Cu2MgO4 (R3m), at 600 K; r2SCAN meta-GGA; size of cubic forces relative to harmonic forces in per cent for classical thermal motion: 25; Γ_4ph as a percentage of Γ_total for heat-carrying phonons: 12; 100 × κC/(κP + κC): 11
Ba₃O₄P₂Se₄ (P1̄), calculated at 300 K; r2SCAN meta-GGA; phonon thermal conductivity in the a direction inside one 100 nm grain: 0.40 W/m-K; lattice thermal conductivity along the b axis within a single 100 nm grain: 0.48 W/m-K; single-grain lattice thermal conductivity κl (c axis, 100 nm grain): 0.32 W/m-K
O₁₂ReSc₆ (R3̄); r2SCAN meta-GGA; mean phonon frequency ⟨ω⟩ for Sc atoms: 272 cm⁻¹; mean phonon frequency ⟨ω⟩ for Re atoms: 191 cm⁻¹; mean phonon frequency ⟨ω⟩ for O atoms: 435 cm⁻¹
B₂IrLa₂N₂Rh (P4̄m2); r2SCAN meta-GGA; temperature coefficient of resistance (TCR) at 300 K: 0.43 % per K; electrical resistivity at 77 K: 2.2 micro-ohm cm; electrical resistivity ρ at 300 K of a 8 nm wire oriented along the most favourable of the three axes: 50 micro-ohm cm; current-weighted MFP at 300 K: 14 nm; Drude scattering time τ at 300 K: 19 fs; electronic thermal conductivity κe at 300 K estimated using the Wiedemann-Franz law: 38 W/m-K
β-W-type InNb₃; r2SCAN meta-GGA (remark: has imaginary modes; without LO-TO splitting); highest-frequency Γ mode without LO–TO splitting: 198 cm⁻¹
CuSe₇SiY₃ (P6₃), calculated at 300 K; r2SCAN meta-GGA; size of cubic forces relative to harmonic forces in per cent for classical thermal motion: 17; Γ_4ph as a percentage of Γ_total for heat-carrying phonons: 8; 100 × κC/(κP + κC): 18
GaMgS₄Sc (Pnma), Sc 2p core electrons, reference: scandium, in space group 194; r2SCAN meta-GGA; core-electron binding energy (CEBE) measured from the VB top: 399.50 eV; core-level shift: 1.20 eV; ΔBE (initial-state contribution): -0.32 eV; screening contribution to ΔEB: 1.52 eV
Cl₅K₂Pr (Pnma); r²SCAN+rVV10 (remark: without LO-TO splitting); highest-frequency Γ mode without LO–TO splitting: 253 cm⁻¹